Calculated properties

At the r²SCAN+rVV10//rev-vdW-DF2 level, CCH₂CHC* on CN-precovered Ru(0001), 2.0 CN nm⁻² (slab area 1.02 × 10⁻¹⁴ cm² per cell) (remark: the same calculation in rev-vdW-DF2 missed its lab check on clean surfaces) shows a formation energy (reference species: CH₄(g), H₂(g)) of 3.63 eV and a change in adsorbate binding energy from the clean surface (positive = weakened, negative = strengthened) of 0.08 eV.